Calculated properties

When CrMnNiGa (F-43m) is calculated with r2SCAN, the R at λ = 450 nm is 39 %, the R at λ = 550 nm is 43 %, the R at λ = 633 nm is 48 % and the R at λ = 650 nm is 49 %.
When orthorhombic Ba₂RuRhGa₆ (Immm, #71) is calculated with r2SCAN, the R at λ = 450 nm is 50 %, the R at λ = 550 nm is 48 %, the R at λ = 633 nm is 50 % and the R at λ = 650 nm is 51 %.
We ran r2SCAN on ScAg2Ga2 (R-3m) and found that its R at λ = 450 nm is 51 %, its R at λ = 550 nm is 54 %, its R at λ = 633 nm is 56 % and its R at λ = 650 nm is 57 %.
When hexagonal Hf₄SnAsN₂ (P-6m2, #187) is calculated with r2SCAN, the R at λ = 450 nm is 51 %, the R at λ = 550 nm is 56 %, the R at λ = 633 nm is 56 % and the R at λ = 650 nm is 55 %.